HSE gives a neutral Te monovacancy (V_Te) (site 3 of 4) in ScSb3Se2Te4 (Cm, No. 8) (30-atom cell) a calculated maximum bandgap in the neighbourhood of the Fermi energy of 0.527 eV and a calculated energy separation between the highest filled and lowest empty states of 0.527 eV.

LDA predicts that Pb3Ti2SnO9 (P4mm) has a calculated maximum bandgap in the neighbourhood of the Fermi energy of 1.555 eV and a calculated energy separation between the highest filled and lowest empty states of 1.555 eV.